First-principles data

[PBE0-D3(BJ)//ωB97X-D3(BJ)] gas-phase protolysis Pt(CH3)(cod)Cl + HCl → Pt(cod)Cl2 + CH4, cod: 1,5-cyclooctadiene (remark: the same calculation in ωB97M-V missed its lab check on transition metals' reaction enthalpies): reaction enthalpy at 298 K = -90.3 kJ/mol
[LAK on r2SCAN geometries] a-InGaO (In:Ga = 1:5), O atom (bonded to 1 In and 2 Ga; to 2 Ga without the defect; 2.88 Å from the defect) at interstitial H (charge -1; as H on metal; nearest metals In at 1.8 Å, Ga at 2.5 Å, Ga at 2.7 Å, Ga at 2.9 Å and Ga at 3.0 Å) (remark: such values missed their lab check; a learned potential made the glass; usually not the lowest form at this charge; the sign means little, as η is near 1): quadrupole coupling C_Q of ¹⁷O = -3.93 MHz
[HSE] monoclinic gallium(III) oxide, Be atom occupying a Ga lattice site, charge 0, spin 1/2, on the Ga site with 4 O at a mean 1.84 Å, about Cs symmetry, nucleus: Ga with 4 O at 1.82 to 1.86 Å, 3.24 Å from the atom with the most spin (remark: the isotropic part lacks core polarization): isotropic ⁶⁹Ga hyperfine coupling a = -2.22 MHz, axial ⁶⁹Ga hyperfine coupling b (A∥ = a + 2b) = 0.48 MHz
[r2SCAN ΔSCF on r2SCAN+rVV10 geometries] α-Al₂O₃(0001) after hydroxylation, with 5.1 OH/nm² in terminal and 5.1 OH/nm² in bridging positions, N atom (in C9H24HfN3; bonded to 2 C and Hf; one of 3 alike) of the adsorbed product of the step O-H* + Hf(NEtMe)4 → O-Hf(NEtMe)3* + HNEtMe, adsorption density 0.73 nm⁻² (remark: not checked against measurements; the product may have lower forms): core-level N 1s binding-energy shift (relative to N bonded to 2 C and Hf in gaseous Hf(NEtMe)4) = -0.31 eV, initial-state part of the N 1s shift (relative to N bonded to 2 C and Hf in gaseous Hf(NEtMe)4) = 0.23 eV, final-state (screening) part of the N 1s shift (relative to N bonded to 2 C and Hf in gaseous Hf(NEtMe)4) = -0.54 eV
[HISS] O vacancy close to the GaN(0001)/HfO₂ interface, 3.0 Å from the Ga-face GaN (0001) interface (interface 1) into the amorphous HfO₂, bonded to 3 Hf, E_F at the GaN VBM, O₂-molecule reservoir (remark: one site in one model; includes a wider rearrangement of the stack; the defect moves or rebonds away from this site; not checked against measurements): formation energy (charge +1) = 1.83 eV
[r2SCAN on HSE06 geometries] hexagonal lanthana, Y atom occupying a La lattice site next to a Ge atom occupying a La lattice site, charge 0, spin 1/2, about Cs symmetry, nucleus: Ge with 4 O at 1.88 to 1.93 Å, part of the defect and with the most spin (remark: this charge is never the stable one; the isotropic part lacks core polarization): isotropic ⁷³Ge hyperfine coupling a = -686 MHz, axial ⁷³Ge hyperfine coupling b (A∥ = a + 2b) = -12.4 MHz
[optB88-vdW//rev-vdW-DF2] reaction TiBr4* → TiBr3* + Br* on Al-terminated γ-TiAl(110) precovered with 8.8 CH3 per nm², 1.37 nm² surface supercell (remark: the same calculation in rev-vdW-DF2 missed its lab check on clean surfaces' barriers; the surface itself rearranges; counts from the reactant's rearranged layer; the top may be too high, as its layer is in a higher form than the reactant's; the search may have missed a lower arrangement of the layer; may include a further rebuilding of the surface; the layer is metastable; only an estimate, as no saddle converged; it binds differently on the clean surface): energy of the transition state less that on the clean surface, both relative to the gas = 2.22 eV
[r2SCAN with semicore states] amorphous Ga-Zn oxide (Ga:Zn = 1:5), Zn atom (bonded to 5 O at 1.98 to 2.31 Å), defect-free, quenched sample 5 (remark: such values missed their lab check; a learned potential made the glass): quadrupole coupling C_Q of ⁶⁷Zn = -13.1 MHz
[rev-vdW-DF2 on r2SCAN+rVV10 geometries] Si₄₂C₁₀O₆₄ model of amorphous silicon oxycarbide containing 9 at.% carbon and no hydrogen, reaction Si-O + CH3OH → Si-OCH3 + H-O of one molecule with one Si-O bond, lowest among the bonds of this kind examined (remark: the same calculation in r2SCAN+rVV10 missed its lab check on reaction energies; the glass is a bond-switching model): reaction energy (from the free gas and the empty glass, negative if favourable) = -1.41 eV
[HSE] regular Si-Si bond with 2 added Cl atoms near the SiO₂/Si(001) interface, model 2, in the silicon, 1.9 Å away from interface 1 (remark: one site in one model; the defect moves or rebonds away from this site; its rebonding leaves an atom further out short of a bond): net spin moment (charge state +1) = 1 μB, largest Hirshfeld spin of one atom, on Si (charge state +1) = 0.38 μB
[GGA-PBEsol] RhAl [Pm-3m], in tension along [111], other stresses relaxed (remark: not checked against measurements; in r2SCAN an instability sets in before the peak): engineering tensile strain at the peak stress = 25 %
[PBEsol on r2SCAN geometries] magnesium interstitial in amorphous Ta₃₉Al₁₄N₄₇, inserted into the largest voids, then relaxed, average over sites (remark: not checked against measurements; a learned potential made the glass): solution energy (against bulk Mg) = 0.57 eV
[B3LYP-D4/C-PCM] second transition state in the aqueous oxidation of the Si-Si bond of SiH₂(SiH₃)-SiH₃ (a cluster model of silicon) by HO₂⁻, no further explicit waters, etchant at 1 mol/L, multistep oxidation; at this point: Si-O forms and Si-O breaks: Si-Si distance (bond to the leaving group) = 2.323 Å, magnitude of the imaginary frequency = 52 cm-1, Si-O distance (forming bond) = 2.610 Å, angle between the forming bond and the bond to the leaving group = 62 degrees
[r2SCAN+rVV10] hydroxylated monoclinic HfO2(-111), with 2.3 terminal OH and 2.3 bridging OH per nm², band of the Ti-O stretch of O bonded to Hf and Ti (mixed with the bend of OH bonded to two Hf; one mode per cell) at the reacting site after the step O-H* + TiCl4 → O-TiCl3* + HCl, 1.3 nm² cell (remark: not checked against measurements; the product may have lower forms): infrared intensity (per cell, field normal to the surface) = 97 km/mol
[ωB97M-V with measured sublimation enthalpies and rev-vdW-DF2's formation energy of the solid] reaction MoH2Cp2(g) + 3 SiH3Cl(g) → MoSi2(s) + cyclo[CH(SiCl3)CHCHCHCH](g) + CpH(g) + 5 H2(g) (remark: this method missed its lab check): reaction enthalpy at 298 K = -2.48 eV
[r2SCAN+rVV10 on rev-vdW-DF2 geometries] 4H-SiC(0001) slab whose top Si atoms each carry one OH, ordered monolayer of the silanetriol C2H8O3Si (O-H* + R-Si(OH)3 → O-Si(OH)2R* + H2O, R = ethyl) (remark: this kind of calculation missed its lab check; on the hexagonally stacked one of this polytype's two terraces; the silanes aren't cross-linked): packing density with the lowest energy per molecule (out of 3.49, 4.07 and 4.88) = 3.49 molecules/nm²
[transition-state theory on rev-vdW-DF2//r2SCAN+rVV10] β-Si3N4(0001) with 6.0 NH2 and 6.0 NH per nm², reaction N-H* + B(OiPr)3 → N-B(OiPr)2* + iPrOH (first ligand exchange), 1.50 nm² cell (remark: r2SCAN+rVV10 missed its lab check on barriers; a higher saddle may lie on the way): log10 of the rate constant of crossing the barrier in s⁻¹ (from the adsorbed state, 100 °C) = -4.6, log10 of the rate constant of crossing the barrier in s⁻¹ (from the adsorbed state, 200 °C) = -1.0, log10 of the rate constant of crossing the barrier in s⁻¹ (from the adsorbed state, 300 °C) = 1.4, log10 of the rate constant of crossing the barrier in s⁻¹ (from the adsorbed state, 400 °C) = 3.0
[PBEsol ΔSCF on HSE06 geometries] amorphous Al2O3 on amorphous In3GaZn2O8, O atom (bonded to 1 H at 0.99 Å, 1 Al at 1.75 Å and 1 In at 2.17 Å; bonded to the added H; 0.7 Å into the amorphous In3GaZn2O8 from the interface) at an O vacancy with added H (charge +3; 1.2 Å into the amorphous In3GaZn2O8 from the interface) in a stack (remark: atoms' shifts narrowly missed their lab check; one small model of the interface; includes a wider rearrangement of the stack; atoms move off their sites; the passivant doesn't stay bonded at the defect): core-level O 1s binding-energy shift (relative to the mean line inside the amorphous In3GaZn2O8 without the defect) = 3.13 eV, initial-state part of the O 1s shift (relative to the mean line inside the amorphous In3GaZn2O8 without the defect) = 1.83 eV, final-state (screening) part of the O 1s shift (relative to the mean line inside the amorphous In3GaZn2O8 without the defect) = 1.30 eV
[optB88-vdW//rev-vdW-DF2] Ta(CH₃)₃(NH₂)Cl₂* dissociation to Ta(CH₃)₃(NH)Cl₂* + H* over ε-TaN(10-11) with N termination (remark: this method puts whole depositions too far uphill; a bond is so stretched that an adsorbate may be little more than its pieces; a pose with a barely broken bond is lower): reaction energy (each species adsorbed separately) = -1.21 eV
[RPBE//rev-vdW-DF2] surface reaction Al(CH₃)₂Cl* + ZrI₄* → Al(CH₃)₂ClI* + ZrI₃* on Al-terminated D0_23-ZrAl₃(110) (remark: this method puts whole depositions too far uphill): reaction energy (each species adsorbed separately) = 0.21 eV
[ωB97M-V/SMD//B3LYP-D4] aqueous oxidation of the Si-P bond of Si(OH)3-PH2 (a cluster model of phosphorus-doped silicon) by HO2⁻, microsolvated by 3 additional H2O, c(etchant) = 1 mol/L, oxidation in multiple steps (remark: this method missed its lab check): gas-phase electronic part of the Gibbs energy barrier at 25 °C = 113.8 kJ/mol, continuum solvation part of the Gibbs energy barrier at 25 °C = -56.2 kJ/mol, zero-point part of the Gibbs energy barrier at 25 °C = -9.8 kJ/mol, thermal enthalpy part of the Gibbs energy barrier at 25 °C = 0.2 kJ/mol, entropic (-TΔS) part of the Gibbs energy barrier at 25 °C = 2.8 kJ/mol
[r2SCAN on r2SCAN+rVV10 geometries] bare NiSi(010), in the setting Pnma, whose b is the shortest axis, surface Ni atom (bonded to 4 Si, and to N of the adsorbate; 0.2 Å above the adsorbate-free surface's top heavy atom; one of 2 alike) beside intact adsorbed Sn(NMe2)4, coverage 0.44 per nm² (remark: the thin slab distorts; the surface is metastable, as it has a lower form; at best metastable, as a reacted form is lower): Bader charge of Ni (ground state) = -0.28 e, Bader charge of Ni (with the core hole, counting its charge) = 0.04 e
[r2SCAN ΔSCF on r2SCAN+rVV10 geometries] hydroxylated (-111) surface of monoclinic ZrO₂ with 4.5 bridging OH groups per nm², N atom (in C6H18N3Ti; bonded to 2 C and Ti) of the adsorbed product of the step O-H* + Ti(NMe2)4 → O-Ti(NMe2)3* + HNMe2, adsorption density 0.75 nm⁻² (remark: its lab check passed, but had no case like this; the product may have lower forms): core-level N 1s binding energy (from the vacuum level of the adsorbate-free surface, calibrated to one measured line) = 402.24 eV
[LAK on r2SCAN geometries] bulk GaSb (F-43m) in which C substitutes for 6.25% of the Ga (N_C = 1.1×10²¹ cm⁻³), ordered neutral dopants, r2SCAN+rVV10 lattice parameters of the pristine host, spin-orbit coupling neglected (remark: not checked against measurements): theoretical band gap of the undoped host = 0.754 eV
[r2SCAN on HSE06 geometries] IGZO [P2/m, no. 10], W atom occupying an In lattice site next to a Li atom occupying a Zn lattice site, Ga and Zn ordered in rows, charge 0, spin 1, on the In site with 6 O at a mean 2.19 Å, about C1 symmetry, nucleus: O with 1 W at 1.98 Å, 1 Li at 2.05 Å and 2 In at 2.17 to 2.21 Å, 1.98 Å from the atom with the most spin (remark: sensitive to the k-mesh; in a test radical the isotropic part was over 25% off the all-electron value): isotropic ¹⁷O hyperfine coupling a = -6.21 MHz, axial ¹⁷O hyperfine coupling b (A∥ = a + 2b) = -3.49 MHz
[PBEsol on HSE06 geometries] hexagonal boron nitride, H at an interstitial site next to a N-on-B antisite defect, at the measured lattice, charge 0, spin 1/2, about Cs symmetry, nucleus: B with 3 N at 1.43 to 1.44 Å, 2.44 Å from the atom with the most spin, mean of 2 alike: isotropic ¹¹B hyperfine coupling a = 12.2 MHz, axial ¹¹B hyperfine coupling b (A∥ = a + 2b) = 2.68 MHz, quadrupole coupling eQVzz/h of ¹¹B = 3.34 MHz, net spin on the atom (in its Voronoi cell) = 0.020 electrons
[HSE] bixbyite dysprosia, Pt atom occupying a Dy lattice site, at the 24d position, 6 × O at ⟨d⟩ = 2.28 Å (remark: spin-orbit coupling matters here, and is left out; less sure for a partly filled d or f shell; a charge may not be stable; the carriers may be the host's own; the host's gap may be too narrow): transition level above valence band (+3/+2) = 0.07 eV, transition level below conduction band (+3/+2) = 5.39 eV
[BEEF-vdW on rev-vdW-DF2 geometries] pristine anatase TiO₂(101), ordered monolayer of the carboxylic acid C7HF5O2 (R-COOH → RCOO* + H*, R = pentafluorophenyl, H* on a surface anion) (remark: not checked against measurements; a small difference, which magnifies errors): reaction energy per added molecule (on going from 2.07 to 2.58 per nm², negative if favourable) = -1.8 eV, reaction energy per added molecule (on going from 2.58 to 3.45 per nm², negative if favourable) = -1.3 eV
[ωB97X-D3(BJ)] intermediate in the gas-phase ligand-exchange reaction PtH(CH₃)(CO)₂ + SiH₄ → PtH₂(CO)₂ + SiH₃CH₃, spin singlet, Pt-C retained and Pt-H formed, other reacting bonds absent: entropy at 298 K and 1 bar relative to the separated reactants = -140.6 J/(mol K), Pt-Si distance (additional bond between the two reactants) = 2.36 Å, Pt-Si Mayer bond order (additional bond between the two reactants) = 0.80, C-H distance (additional bond between the two reactants) = 3.78 Å, C-H Mayer bond order (additional bond between the two reactants) = 0.13, H-Si distance (additional bond between the two reactants) = 2.48 Å
[r2SCAN+rVV10] CdF₂(111), reaction Cd(CO)* + CO(g) → Cd(CO)2* at a top Cd atom (originally bonded to 7 F), surface unit cell of 1.50 nm² (remark: not checked against measurements; a state may be metastable): reaction energy of the ligand's uptake = 1.86 eV
[HSE] C_S in the top S plane paired with the nearest-site C_S in the bottom plane of free-standing ML 2H-MoS₂ (remark: not checked against measurements): binding energy (positive if they attract) (between neutral defects) = 0.47 eV
[r²SCAN] a-InZnO (In:Zn = 5:1), 12 O atoms (those within 4 Å of the defect) at interstitial H (charge -1; as H on metal; nearest metals In at 1.8 Å, In at 1.9 Å, In at 2.1 Å, Zn at 3.1 Å and In at 3.4 Å) (remark: not checked against measurements; a learned potential made the glass; the structure isn't a minimum in HSE06; usually not the lowest form at this charge; without the cell's charged background, about 0.2 eV higher per unit of positive charge): mean initial-state O 1s binding-energy shift (relative to the same atoms without the defect) = -0.14 eV